Fe_2/MgO(100) (clean surface), most stable three-dimensional or standing geometry by r²SCAN+rVV10 (remark: the heaped form may be barely stable, or a saddle) → minimum Fe–Fe distance within the cluster 2.16 angstrom, minimum distance to surface O atoms 1.87 angstrom, Bader net charge on the supported cluster (positive = electron-deficient) -0.10 e, cluster net spin magnetic moment from Hirshfeld analysis 6.0 μB, adhesion energy of the cluster to the support, without cluster relaxation energy (positive = attractive) 1.61 eV
adsorbate-free buckled-dimer Si(100)-p(2×2) surface, one impact of a neutral 25 eV Ar atom, θ = 75°, impact parameters 1.56 Å to the topmost Si and 1.55 Å to Si at 0.7 Å below the top, T = 0 K, depth z positive into the slab from the highest host atom, z < 0 above it by r²SCAN molecular dynamics (remark: one trajectory, not a mean) → kinetic energy (KE) of the bombarding particle after 180.9 fs 20.07 eV
gas-phase DEA of Mn(OH)(hfac) releasing the hfac⁻ anion and neutral Mn(OH), hfac: hexafluoroacetylacetonato by ωB97M-V//ωB97X-D3(BJ) (remark: not checked against measurements) → thermodynamic energy threshold E_thr at 0 K 0.73 eV
entrance-channel complex of the gas-phase Sn(C2H5)Cl3 + Zn(C2H5)2 → Sn(C2H5)2Cl2 + Zn(C2H5)Cl exchange reaction, singlet spin state by ωB97X-D3(BJ) → Zn-Cl internuclear distance for the bond formed in going from reactants to products 3.02 angstrom, Mayer bond order of the new Zn–Cl bond made by the reaction 0.09
MgZn3Se4 in P-43m, interstitial Cr, an ordered alloy by r2SCAN → Q_Bader(Cr), q = +2 1.08 e, Q_Bader(Cr), q = +1 0.80 e
AlN, (B_Al + Ca_Al) complex, charge 0, spin 1/2, about Cs symmetry, nucleus: N with 4 Al at 1.87 to 1.89 Å, 2.9 Å from the atom with the most spin, mean of 2 alike by PBEsol on HSE06 geometries → isotropic part of the nitrogen-14 hyperfine tensor 2.57 MHz, dipolar hyperfine coupling T of ¹⁴N (A∥ = A_iso + 2T) 3.20 MHz, quadrupolar coupling constant CQ for nitrogen-14 -0.26 MHz, net unpaired spin inside the atomic Voronoi polyhedron 0.060 electrons
α-quartz SiO2(10-10) with 7.6 vicinal silanols per nm², band of the antisymmetric Si-C stretch of CH3 bonded to Si (mixed with the rock of CH3 bonded to Si; one mode per cell) at the reacting site after the step O-H* + SiMe3(NMe2) → O-SiMe3* + HNMe2, lateral cell size 1.3 nm² by PBEsol (remark: not checked against measurements; the product may have lower forms; less sure, as it couples to atoms that were held; rough, from few k-points) → sum of the two in-plane components of the infrared intensity per cell 210 km/mol
elementary step AlFI2* + * → AlFI* + I* on Ni2Al3(10-11) with Al termination by RPBE//rev-vdW-DF2 → ETS − EIS, with the adsorbed reactant as initial state 0.33 eV, transition-state energy relative to the gas-phase reactant -1.62 eV
GaN(0001) slab with F at three per four uppermost Ga atoms, after 2.9 N per nm² were each swapped for 3 F, removal of one surface atom as GaF3(g), lateral cell area of 1.05 nm² by rev-vdW-DF2//r²SCAN+rVV10 (remark: not checked against measurements; a rebuilt layer, which a real surface needn't reach; an upper bound; the polar slab has an unscreened field) → E_rem, lowest value among the sites found, any ligands sourced from the surface 1.34 eV
initially clean asymmetric-dimer Ge(100)-p(2×2) with F added to a coverage of 9.4 × 10¹⁴ atoms/cm², recoil ejection of GeF from the surface, GeF kicked collectively along the outward normal, 2 Ge–Ge + 2 Ge–F bonds to the surface, Ge depth 1.73 Å below the top atom, cell area 1.28 nm², 0 K by r2SCAN (remark: on a coarse k-mesh that may miss the band edges) → theoretical initial band gap of the slab (before the kick) 1.41 eV
rock-salt PbS, Er on Pb's site by r²SCAN+rVV10 with HSE06 band edges + a hydrogenic model with r²SCAN's band mass (remark: spin-orbit coupling matters here, and is left out; this method missed its lab check; 4f levels left out) → donor level (0/+1) above Ev 0.80 eV, donor level (0/+1) below Ec 0.00 eV
layered hexagonal (held flat) AlN with Li on 2.08% of the cation sites and Ti on 4.17% of the cation sites, stress-free, one quasi-random Al45Ti2LiN48 cell by LDA (remark: not checked against measurements) → lattice parameter a 3.285 angstrom, c lattice parameter 4.110 angstrom
SrF2 (111), reaction Sr(NH2)2* → Sr vacancy + Sr(NH2)2(g) at a top Sr atom (originally bonded to 7 F), lateral cell area of 1.29 nm² by r²SCAN+rVV10 (remark: not checked against measurements) → ΔE_des of the etch product 6.12 eV
F_O in the Ru(0001)/a-Al2O3/Ru(0001) stack, in amorphous Al2O3, 4.3 Å from the outermost electrode layer at interface 1, site with 3 Al nearest neighbours, areal density 10.5×10¹³ cm⁻² by LAK (remark: one site in one model; another charge is nearly as low) → number of electrons transferred from the defect to the electrode (Bader) 0.52, fluorine Bader charge -0.93 e
the reaction Ti(CH3)2Cp2* → Ti(cyclo[CCHCHCHCH])(CH3)2(Cp)* + H* on Si-terminated C54-TiSi2(111) precovered with 2.8 (Cp) per nm², 1.82 nm² cell by harmonic transition-state theory on optB88-vdW//rev-vdW-DF2 (remark: the same calculation in rev-vdW-DF2 missed its lab check on clean surfaces' barriers; the surface itself rearranges; may be too fast, as any rise to the separated fragments isn't counted) → log10 k_fwd (s⁻¹) at 200 °C -5.2, log10 k_fwd (s⁻¹) at 300 °C -2.4, log10 k_fwd (s⁻¹) at 400 °C -0.5, log10 of the unblocked reaction probability per gas-surface encounter at 300 °C (no blocking by the layer) -11.7
gaseous Si(NHtBu)2, name: bis(tert-butylamido)silicon by binary-encounter-Bethe (BEB) theory on G0W0 levels//ωB97X-D3(BJ) (remark: not checked against measurements) → ionization rate constant Kiz for Maxwellian electrons at Te = 2 eV 1.1e-15 m³/s, ionization rate constant Kiz for Maxwellian electrons at Te = 3 eV 7.8e-15 m³/s, ionization rate constant Kiz for Maxwellian electrons at Te = 5 eV 4.7e-14 m³/s, ionization rate constant Kiz for Maxwellian electrons at Te = 10 eV 2.3e-13 m³/s